{"formula": "Hf2Ir2CoNiAl2", "sg": "P-4m2", "case": "+2% uniaxial strain along [100]", "xc": "DFT (PBEsol)", "mean atomic volume [Å^3/atom]": 14.7}
{"formula": "Na4Y2ScInS8", "sg": "C2/m", "case": "+2% biaxial strain in the (100) plane", "xc": "DFT (PBEsol)", "calculated band gap [eV]": 1.09}
{"formula": "PbGeSi4N8", "sg": "I-4", "xc": "r2SCANh", "calculated smallest direct gap [eV]": 3.402}
{"formula": "C6H18N8O6S2", "sg": "P-1", "case": "-2.4% biaxial strain in the (001) plane", "xc": "r2SCAN+D3(BJ)", "remark": "doubtful", "directional harmonic mean hole mass ⟨1/mh*⟩⁻¹ [m₀]": 5.936}
{"formula": "VNiGe", "sg": "P-6m2", "case": "+4.5% shear strain between [0001] and [1-100]", "xc": "r2SCAN meta-GGA", "reflectivity at 589 nm [%]": 47.50, "index of refraction n for 589 nm light": 3.567, "index of refraction n for 193 nm light": 1.889, "imaginary refractive index (193 nm)": 2.163}
{"formula": "BaNiO2", "sg": "P3121", "case": "spins up-up-down", "xc": "r2SCAN meta-GGA", "remark": "doubtful", "energy relative to the FM-initialized state [meV per Ni atom]": 231.1}
{"formula": "Sr2LaTaO6", "sg": "C2/m", "case": "-3% biaxial strain in the (001) plane", "xc": "r2SCAN meta-GGA", "conduction-band effective mass [m₀]": 0.75}
{"formula": "ScPdSn2", "sg": "P4/nmm", "xc": "DFT (PBEsol)", "heat of formation [eV per atom]": -0.67}
{"formula": "Pd3Cu2", "sg": "R-3m", "xc": "PET-OMAD-S (machine-learned potential)", "mean atomic volume [Å^3/atom]": 13.4}
{"formula": "MgSc2O4", "sg": "Cmce", "xc": "HSE06 hybrid DFT", "heat of formation [eV per atom]": -3.28}
{"formula": "CsK2Ag3C6", "sg": "C2/m", "xc": "HSE06 hybrid DFT", "remark": "doubtful", "conduction-band effective mass [m₀]": 0.75}
{"formula": "Ca3Ag3As2Sb", "sg": "P-62m", "xc": "MACE-MPA-0 (machine-learned potential)", "lowest zone-center optical phonon frequency (negative if imaginary) [cm^-1]": 56.47}